First-principles data

r2SCAN on r2SCAN+rVV10 geometries predicts that a surface Ga atom (bonded to 4 O, and to Cl of the adsorbate; 1.9 Å below the adsorbate-free surface's top heavy atom) beside intact adsorbed BCl3 on bare, unpassivated amorphous InGaZnO4 (adsorbate coverage of 0.86 per nm²) (remark: one small patch, and a learned potential made the glass; partly dissociated, with a bond stretched by over 18%; at best metastable, as a reacted form is lower) has a Bader effective charge of gallium in the ground state of 1.86 e and a Bader atomic charge q(Ga) in the core-hole final state, hole charge counted of 2.22 e. r2SCAN molecular dynamics predicts that one impact of a neutral 4 eV Xe atom on bare Pt(111) (incident at 45° from the normal, on a line that passes 1.59 Å from Pt at the top and 1.69 Å from Pt at the top, slab at 0 K, depths below the host's highest atom, negative above it) (remark: one trajectory, not a mean) has a potential energy change at 431.3 fs of 0.71 eV and a potential energy change at 473.3 fs of 0.78 eV. LAK on r2SCAN geometries predicts that an O atom (bonded to 2 In and 2 Zn; to 3 In and 2 Zn without the defect; 2.70 Å from the defect) at an O vacancy holding two H (charge 0; as two H on metals; the missing O was bonded to 3 In and 1 Zn; nearest metals In at 2.0 Å, In at 2.5 Å, Zn at 2.5 Å, In at 2.7 Å and In at 2.8 Å) in non-crystalline In–Ga–Zn oxide with [In]:[Ga]:[Zn] = 5:1:3 (remark: such values missed their lab check; a learned potential made the glass; includes a lasting rearrangement of the glass; the sign means little, as η is near 1) has a ¹⁷O quadrupolar coupling constant C_Q of 2.41 MHz. B2GP-PLYP-D3(BJ)//ωB97X-D3(BJ) gives gaseous BiH3 (name: bismuth trihydride) (remark: not checked against measurements; the ion is at best metastable) an adiabatic electron affinity E_ea of -0.44 eV and a vertical detachment energy of the anion of 0.64 eV.